transition-state theory on rev-vdW-DF2//r2SCAN+rVV10 gives the reaction HfCl4 → HfCl3* + Cl* at a full inhibitor layer of FC6H4NH2 (bound by FC6H4NH2 + OH* → C6H5NF* + H2O; 3.3 per nm²), less one molecule per cell, on amorphous HfO2 surface with an OH density of 6.7 nm⁻² (surface cell area 1.19 nm², p = 10 Pa) (remark: not checked against measurements; one patch of a glass that a learned potential made; the product can fall back, so it assumes a further step that takes 1 s; with estimated vibrations) a log₁₀ of the net reaction rate per surface site (s⁻¹) at 150 °C, side reactions ignored of -11.3, a log₁₀ of the net reaction rate per surface site (s⁻¹) at 250 °C, side reactions ignored of -9.0 and a log₁₀ of the net reaction rate per surface site (s⁻¹) at 350 °C, side reactions ignored of -7.4.
r2SCAN+rVV10 gives the reaction 2 PC8H18O3* → PC8H18O2* + PC8H17O3* + HO* at a full inhibitor layer of octylphosphonic acid (bound by OctPO3H2 → PC8H18O3* + ½ H2; 5.4 per nm²) on bare Cu(111) slab (1.48 nm² supercell) (remark: this method missed its lab check on layers' densities and losses; other bonds change too; the products may lie far above their lowest places) a reaction energy excluding product desorption of 2.03 eV.
r2SCAN+rVV10 predicts that the reaction Mo(PhEt)(PhEt·H)* + H2 → MoH(PhEt)(PhEt·H)* + H* (with that H on an atom that held the fragment) on β-Si3N4(0001) with 6.0 OH and 6.0 NH per nm², carrying the product of O-H* + Mo(PhEt)2 → O-Mo(PhEt)(PhEt·H)* (1.50 nm² supercell) (remark: the reference surface relaxed to a lower form; the slab has a lower form; the surface rearranged as it relaxed) has a dTS(H–O) of the bond formed in the reaction of 1.98 Å, a dTS(Mo–H) of the bond formed in the reaction of 2.47 Å, a H-H distance at the transition state, for a bond that the reaction breaks of 0.76 Å and a lower bound on the magnitude of the imaginary vibrational frequency at the transition state of 305 1/cm.
transition-state theory on rev-vdW-DF2//r2SCAN+rVV10 gives the reaction [C3H4F3S]* + MoCl5 → Cl* + [C3H4F3S]MoCl4 at a full inhibitor layer of CF3C2H4SH (bound by CF3C2H4SH → C3H4SF3* + ½ H2; 6.1 per nm²) on bare W(110) slab (surface cell area 1.48 nm², p = 10 Pa) (remark: not checked against measurements; from a constrained structure, not a true saddle; the final products' energy is unknown; the top may be a constrained point on the way into the layer; with estimated vibrations) a log₁₀ of the net reaction rate per surface site (s⁻¹) at 250 °C, side reactions ignored of -58.0, a log₁₀ of the net reaction rate per surface site (s⁻¹) at 400 °C, side reactions ignored of -45.4 and a log₁₀ of the net reaction rate per surface site (s⁻¹) at 550 °C, side reactions ignored of -37.3.
transition-state theory on ωB97M-V//r2SCAN+rVV10 gives the reaction O-H* + Mn(iPr-amd)2 → O-Mn(iPr-amd)* + HiPr-amd (Mn(iPr-amd)2 = bis(N,N'-diisopropylacetamidinato)manganese) at a full inhibitor layer of (dimethylamino)trimethylsilane (bound by SiMe3(NMe2) + H* → SiC3H9* + C2H7N; 0.7 per nm²) on model SiOCH: methylated a-SiO2, 2.8 Si-CH3 nm⁻², 1.4 OH nm⁻² (surface cell area 1.45 nm², p = 10 Pa) (remark: not checked against measurements; from a constrained structure, not a true saddle; one patch of a glass that a learned potential made; the slab may have a lower form; with estimated vibrations) an activation energy for reaction out of the adsorbed state from the Arrhenius equation at 250 °C of 0.25 eV, a log10 k_fwd (k_fwd in s⁻¹, adsorbed reactant) at 250 °C of 6.9, a log10 of the reverse rate constant in s⁻¹ at 250 °C of 2.3 and a log10 of the forward rate per site in s⁻¹ at 250 °C, ignoring the reverse reaction of 0.9.
optB88-vdW//r2SCAN+rVV10 gives (cyclopentadienyl)tris(dimethylamido)hafnium adsorbed on a full inhibitor layer of butyl(dimethylamino)dimethylsilane (bound by SiMe2(nBu)(NMe2) → SiC8H20N* + ½ H2; 1.9 per nm²), less one molecule per cell, on bare Ru(0001) (1.57 nm² cell) (remark: not checked against measurements) a non-dissociative adsorption energy (negative if bound) of -1.74 eV.
transition-state theory on r2SCAN+rVV10 predicts that the reaction MoO2Cl2 → MoOCl2* + O* at a full inhibitor layer of pyridine (bound by pyridine → C5H4N* + ½ H2; 4.6 per nm²) on bare Mo(110) slab (surface cell area 1.54 nm², p = 10 Pa) (remark: not checked against measurements; from a constrained structure, not a true saddle; other bonds change too; the adsorbed precursor is ionized, so this holds only at about one per cell; the inhibitors move aside, over an unknown barrier; the rate leaves out the wait in a deeper state, so may be far too fast; the top may be a constrained point on the way into the layer; the top may be too high; with estimated vibrations) has a lg(A/s⁻¹) for the forward reaction of the adsorbed reactant, T = 400 °C of 11.8.
transition-state theory on r2SCAN+rVV10 predicts that the reaction Si-H* + RuO4 → Si-(RuO4·H)* on H–Si(110) (every top-layer Si singly H-terminated) (surface cell area 1.25 nm², p = 10 Pa) (remark: this method missed its lab check on sticking probabilities; a lower path may exist; a lower, reacted state exists; an electron probably moves on adsorption) has an activation energy for reaction out of the adsorbed state from the Arrhenius equation at 250 °C of 0.15 eV, a lg(A/s⁻¹) for the forward reaction of the adsorbed reactant, T = 250 °C of 11.9 and a log10 k_fwd (k_fwd in s⁻¹, adsorbed reactant) at 250 °C of 10.5.
transition-state theory on optB88-vdW//r2SCAN+rVV10 predicts that the reaction O-H* + InMe3 → O-InMe2* + CH4 (InMe3 = trimethylindium) at a full inhibitor layer of (dimethylamino)trimethylsilane (bound by SiMe3(NMe2) + H* → SiC3H9* + C2H7N; 2.7 per nm²) on amorphous Al2O3 surface with an OH density of 7.2 nm⁻² (surface cell area 1.11 nm², p = 10 Pa) (remark: not checked against measurements; from a constrained structure, not a true saddle; one patch of a glass that a learned potential made; the separated products may be too high; the slab has a lower form; with estimated vibrations) has a log₁₀ of the net reaction rate per surface site (s⁻¹) at 150 °C, side reactions ignored of -4.6, a log₁₀ of the net reaction rate per surface site (s⁻¹) at 250 °C, side reactions ignored of -3.9 and a log₁₀ of the net reaction rate per surface site (s⁻¹) at 350 °C, side reactions ignored of -3.4.
optB88-vdW//r2SCAN+rVV10 predicts that the reaction LaCp3 → C15H14La* + H* (by C-H scission, on the surface's metal atoms; LaCp3 = tris(cyclopentadienyl)lanthanum) at a full inhibitor layer of butanethiol (bound by BuSH → C4H9S* + ½ H2; 5.6 per nm²), less one molecule per cell, on pristine TiN(100) (1.78 nm² supercell) (remark: not checked against measurements; from a constrained structure, not a true saddle; the inhibitors move aside, over an unknown barrier; the reference layer relaxed to a lower form) has an apparent activation energy relative to the separated reactants of 2.47 eV, an activation barrier from the adsorbed state of 3.51 eV and a transition-state energy difference between the inhibited and uninhibited surfaces (inhibited − uninhibited, each at its best site) of 2.56 eV.
transition-state theory on HSE06-D3(BJ)//r2SCAN+rVV10 predicts that H2 adsorbed on Cu2O(100) with 5.6 μ-OH/nm² (a copper native-oxide model) bearing the O-MoO2Br* product of O-H* + MoO2Br2 → O-MoO2Br* + HBr (1.43 nm² supercell) (remark: not checked against measurements) has a log10(k_des/s⁻¹) for molecular desorption at 150 °C of 12.6, a log10(k_des/s⁻¹) for molecular desorption at 250 °C of 12.6, a log10(k_des/s⁻¹) for molecular desorption at 350 °C of 12.5 and a log10(k_des/s⁻¹) for molecular desorption at 450 °C of 12.5.
r2SCAN+rVV10 predicts that the reaction GeCl4 → GeCl3* + Cl* on Si0.5Ge0.5(100)-2×1 surface with one hydrogen atom bonded to each end of every dimer (1.22 nm² supercell) (remark: one random arrangement of the alloy; other bonds change too) has a Ge-Si distance of the bond formed in the reaction, in the product geometry of 2.39 Å and a Cl-Ge distance of the bond formed in the reaction, in the product geometry of 2.19 Å.
transition-state theory on rev-vdW-DF2//r2SCAN+rVV10 gives the reaction O-H* + RuCp2 → O-Ru(C5H5)* + CpH (RuCp2 = bis(cyclopentadienyl)ruthenium) on (0001) facet of wurtzite-type ZnO bearing 5.6 bridging hydroxyl (OH) groups per square nanometer (surface cell area 1.08 nm², p = 10 Pa) (remark: this method missed its lab check on sticking probabilities; the polar slab has an unscreened field) a log₁₀ of the net reaction rate per surface site (s⁻¹) at 150 °C, side reactions ignored of -14.3, a log₁₀ of the net reaction rate per surface site (s⁻¹) at 250 °C, side reactions ignored of -11.7, a log₁₀ of the net reaction rate per surface site (s⁻¹) at 350 °C, side reactions ignored of -9.9 and a log₁₀ of the net reaction rate per surface site (s⁻¹) at 450 °C, side reactions ignored of -8.6.